Calculated properties

At the HSE12s level, an isolated sheet of Bi2Sb2S3Se3 (remark: doubtful) shows an ionization potential of 6.19 eV.
At the PET-OMat-S (machine-learned potential) level, WHfTiS6 (tungsten hafnium titanium sulfide) [P312] shows a formation energy of -0.94 eV/atom.
At the r2SCAN level, a neutral N vacancy (site 3 of 5) in InAl5N5P [Cm] (36-atom cell, from the pure elements) shows a formation energy of 4.84 eV.
At the HISS level, LiLuSe2 (lithium lutetium selenide) [R-3m] shows a calculated band gap of 2.87 eV.
According to BEEF-vdW, hydrogen replacing oxygen (2-fold site) in zinc molybdate [P2/c] (substituted fraction x = 1/16) (remark: doubtful: it includes the strain energy of another functional's geometry) has a substitution energy of 3.24 eV.
According to MACE-MPA-0 (machine-learned potential), neutral interstitial hydrogen in zinc oxide [R3m] (O-rich limit, 32-atom supercell) has a formation energy of 0.84 eV.
At the rVV10 level, an isolated sheet of Hf2ZrSn2S10 (hafnium zirconium tin sulfide) [Cm] (2 monolayers) shows an electron effective mass of 0.52 m_e.
According to vdW-DF-cx, the intermetallic CaMg4Au2(001) surface [P42/mnm] (slab thickness = 11.1 Å) has a work function of 3.14 eV.
At the TM level, Sc substituting for Zr (7-fold site) in Zr5InPb3 [P63/mcm] (1 in 20) (remark: doubtful: it includes the strain energy of another functional's geometry) shows a substitution energy of -0.11 eV.
At the r²SCAN+SOC level, iridium replacing rhodium (9-fold site) in intermetallic ZrRhSn [P-62c] (substituted fraction x = 1/12) shows a density of states within about 0.4 eV of the Fermi level of 0.357 states/eV per atom.
At the PBEsol level, the (010) surface of Ca2Mn2P2N [C2/m] (5.5 Å film) shows a work function of 3.82 eV.
At the HSE06 level, the intermetallic Pt3Ag5(110) surface [P4/mmm] (slab thickness = 9.9 Å) (remark: doubtful: it includes the strain energy of another functional's geometry) shows a surface energy of 1.16 J/m2.